DFT results

Compound  Symmetry  System  Functional  Remark  Result
Al2(CN2)3  R-3c, #167  point defect Al_{N}  r2SCAN with HSE06 band edges  further charges may be stable  charge-state transition level (4+/3+) referenced to the VBM 2.14 eV; charge-state transition level (4+/3+) under the CBM 2.03 eV; charge-state transition level (3+/2+) referenced to the VBM 2.16 eV; charge-state transition level (3+/2+) under the CBM 2.01 eV; charge-state transition level (2+/1+) referenced to the VBM 2.92 eV; charge-state transition level (2+/1+) under the CBM 1.26 eV
AgCuCdSiTe4  I-4, #82  point defect Mg_{Cu}  r2SCAN+rVV10 with HSE06 band edges  -  charge-state transition level (1+/0) referenced to the VBM 1.15 eV; charge-state transition level (1+/0) under the CBM 0.01 eV
Be2Sn2As3P  C2  O on As's site, site 4c at 0.25 0.74 0.7  HSE06 hybrid DFT  further charges may be stable  charge-state transition level (1+/1-) referenced to the VBM 0.18 eV; charge-state transition level (1+/1-) under the CBM 1.19 eV; charge-state transition level (1-/2-) referenced to the VBM 1.19 eV; charge-state transition level (1-/2-) under the CBM 0.17 eV
CaInF5  C2/c, #15  point defect La_{Ca}  r2SCAN with HSE06 band edges  -  charge-state transition level (1+/0) referenced to the VBM 5.65 eV; charge-state transition level (1+/0) under the CBM 1.72 eV
Hf2N2Se  P63/mmc, #194  point defect H_{i}  DD-RSH-CAM  -  charge-state transition level (1+/1-) referenced to the VBM 1.11 eV; charge-state transition level (1+/1-) under the CBM 0.44 eV
ordered Mg0.75Cd0.25Te  P-4m2, #115  point defect H_{i}  r2SCAN+rVV10 with HSE06 band edges  -  charge-state transition level (1+/1-) referenced to the VBM 1.29 eV; charge-state transition level (1+/1-) under the CBM 1.48 eV
BaSr2O3  Immm, #71  point defect V_{Ba}  HSE06 hybrid DFT  -  charge-state transition level (1+/1-) referenced to the VBM 0.28 eV; charge-state transition level (1+/1-) under the CBM 3.64 eV; charge-state transition level (1-/2-) referenced to the VBM 0.69 eV; charge-state transition level (1-/2-) under the CBM 3.24 eV
Sr2Bi2O2S3  C2/m, #12  point defect V_{S}, site 4i at 0.37 0 0.29  r2SCAN with HSE06 band edges  further charges may be stable  charge-state transition level (2+/0) referenced to the VBM 1.14 eV; charge-state transition level (2+/0) under the CBM 0.94 eV; charge-state transition level (0/2-) referenced to the VBM 1.73 eV; charge-state transition level (0/2-) under the CBM 0.35 eV
smithsonite (ZnCO3)  -  point defect V_{O}  r2SCAN with HSE06 band edges  -  charge-state transition level (1-/2-) referenced to the VBM 5.44 eV; charge-state transition level (1-/2-) under the CBM 0.39 eV
MoSeS  P-3m1  S vacancy  DD-RSH-CAM  -  charge-state transition level (0/1-) referenced to the VBM 0.86 eV; charge-state transition level (0/1-) under the CBM 0.38 eV
HgCd3Te4  I-42m  Hg vacancy  r2SCAN+rVV10 with HSE06 band edges  -  charge-state transition level (1-/2-) referenced to the VBM 0.43 eV; charge-state transition level (1-/2-) under the CBM 0.72 eV
AgScP2Se6  P-31c, #163  point defect As_{Se}  r2SCAN+rVV10 with HSE06 band edges  further charges may be stable  charge-state transition level (0/1-) referenced to the VBM 0.85 eV; charge-state transition level (0/1-) under the CBM 1.53 eV
ZnInAsTe  R3m, #160  point defect Al_{Zn}  HSE06 hybrid DFT  -  charge-state transition level (1+/0) referenced to the VBM 1.01 eV; charge-state transition level (1+/0) under the CBM 0.00 eV
Sr2GaNbO6  I4/m, #87  point defect Ti_{Nb}  r2SCAN with HSE06 band edges  -  charge-state transition level (0/1-) referenced to the VBM 0.89 eV; charge-state transition level (0/1-) under the CBM 4.06 eV
orthorhombic BaGe2  -  point defect H_{i}  r2SCAN with HSE06 band edges  -  charge-state transition level (1+/1-) referenced to the VBM 0.56 eV; charge-state transition level (1+/1-) under the CBM 0.43 eV
Sr2Hf3O8  C2/m  interstitial Hf  HSE06 hybrid DFT  -  charge-state transition level (4+/3+) referenced to the VBM 4.13 eV; charge-state transition level (4+/3+) under the CBM 1.82 eV; charge-state transition level (1+/0) referenced to the VBM 5.18 eV; charge-state transition level (1+/0) under the CBM 0.77 eV; charge-state transition level (0/1-) referenced to the VBM 5.27 eV; charge-state transition level (0/1-) under the CBM 0.68 eV